Simulation summary

r2SCAN+rVV10 predicts that restructured hydroxylated hexagonal La2O3(0001) carrying OH, following ligand exchange of 7.5 OH nm⁻² for Br (1.20 nm² slab cell) (remark: a rebuilt layer, which a real surface needn't reach; from a provisional projection) has a mean ICOHP per Br–La bond, added Br with 3 La neighbours of -1.77 eV and an average covalent bond order ICOBI between Br and La for newly added Br bonded to 3 La of 0.29.